Within DFT (PBEsol), Na₂PbGeS₄ [C2/m] is found to have a computed band gap of 0.0 eV.

Within DFT (PBEsol), LaScAl2O6 [Imm2] (at 4.5 GPa) (remark: without LO-TO splitting) is found to have a highest zone-center phonon of 773 cm-1.

Mg₂CdPb [F4̄3m] was studied in PET-OMat-S (machine-learned potential), where its lowest optical phonon at the zone centre (negative if imaginary) equals 70.52 cm⁻¹.

Within DFT (PBEsol), NaCO₂ [P2₁/c] ([010] axis strained uniaxially by -1%) is found to have an energy relative to the unstrained cell of 0.305 meV/atom and a uniaxial stress, positive in tension of -0.760 GPa.